Calculated properties

compound	system	functional	remark	In 3d binding energy relative to the average for indium in the defect-free film [eV]
amorphous InGaZnO4	In atom (with a share of the trapped electrons; neighbours O at 2.14 and 2.33 Å; nearest metal Zn at 3.24 Å; 2.86 Å from the defect) at interstitial H (charge -1; as a hydroxyl; nearest metals Ga at 2.3 Å, In at 2.8 Å, In at 2.9 Å, In at 3.2 Å and In at 3.3 Å)	r2SCAN ΔSCF	not checked against measurements; a learned potential made the glass; it may ionize in a larger cell; metals trap two of the electrons, and in HSE06 such forms are almost never as stable as charge +1; without the cell's charged background, about 0.2 eV higher per unit of positive charge	-0.74